HSE06+rVV10 on r2SCAN+rVV10 geometries run on one Zr atom on free-standing graphene with a four-atom hole (one C and its three neighbours) (remark: the same calculation in r2SCAN+rVV10 missed its lab check) finished: binding energy at the most stable site, relative to the free atom (positive = bound) = 7.35 eV, relative energy of the permeation transition state (reference: isolated atom) = -7.05 eV, relative energy of the deepest site (zero: adatom on pristine sheet) = -5.34 eV, energy at the through-sheet saddle point with respect to an adatom on the defect-free sheet = -5.04 eV
rev-vdW-DF2 on r2SCAN+rVV10 geometries run on Cu adatom on freestanding perfect graphene, biaxially stretched by 6% (remark: the same calculation in r2SCAN+rVV10 missed its lab check) finished: binding energy at the most stable site, relative to the free atom (positive = bound) = 0.63 eV, relative energy of the permeation transition state (reference: isolated atom) = 4.10 eV
rev-vdW-DF2 on r2SCAN+rVV10 geometries run on single Cs atom on freestanding monolayer 1H-MoS2 with one Mo and three adjacent S atoms removed from the upper face (remark: the same calculation in r2SCAN+rVV10 missed its lab check) finished: binding energy at the most stable site, relative to the free atom (positive = bound) = 2.97 eV, relative energy of the permeation transition state (reference: isolated atom) = 2.13 eV, relative energy of the deepest site (zero: adatom on pristine sheet) = -1.13 eV, energy at the through-sheet saddle point with respect to an adatom on the defect-free sheet = 3.97 eV
HSE06+rVV10 on r2SCAN+rVV10 geometries run on isolated Sr atom on defective free-standing ML 1H-WS2 (one V_S, upper S sublayer) (remark: the same calculation in r2SCAN+rVV10 missed its lab check) finished: binding energy at the most stable site, relative to the free atom (positive = bound) = 3.73 eV, relative energy of the permeation transition state (reference: isolated atom) = 6.42 eV, relative energy of the deepest site (zero: adatom on pristine sheet) = -2.69 eV, energy at the through-sheet saddle point with respect to an adatom on the defect-free sheet = 7.47 eV
RPBE on r2SCAN+rVV10 geometries run on single Cs atom on free-standing graphene with a six-atom hole (one ring) (remark: the same calculation in r2SCAN+rVV10 missed its lab check) finished: binding energy at the most stable site, relative to the free atom (positive = bound) = 2.73 eV, relative energy of the permeation transition state (reference: isolated atom) = -2.04 eV, relative energy of the deepest site (zero: adatom on pristine sheet) = -1.63 eV, energy at the through-sheet saddle point with respect to an adatom on the defect-free sheet = -0.95 eV
RPBE on rescaled r2SCAN geometries run on Al (Fm-3m), H-S pair (interstitial H and S off-centre on a vacant Al site), 108-site supercell, 4.40 Å apart, sharing 1 host neighbour, H beside 4 Al, S beside 4 Al (remark: not checked against measurements; takes r2SCAN's k-mesh correction, which is too large for this functional; may include binding to the vacancy beside S) finished: Eb (positive if bound) = 0.003 eV
RPBE on r2SCAN+rVV10 geometries run on Hf/1T-PtS2 monolayer with one upper-face S monovacancy (one Hf atom, no substrate) (remark: the same calculation in r2SCAN+rVV10 missed its lab check; a lower state that displaces an atom of the sheet isn't counted; a site away from the opening is lower) finished: binding energy at the most stable site, relative to the free atom (positive = bound) = 7.19 eV, relative energy of the deepest site (zero: adatom on pristine sheet) = -2.50 eV
RPBE on rescaled r2SCAN geometries run on copper dialuminide (I4/mcm, no. 140), substitutional Ti-Ti pair on Al sites, θ phase, 96-atom host supercell, pair separation 3.37 Å, lattice-site separation 3.19 Å, 4 common host neighbors (remark: not checked against measurements; may not be converged with the k-mesh) finished: Eb (positive if bound) = 0.063 eV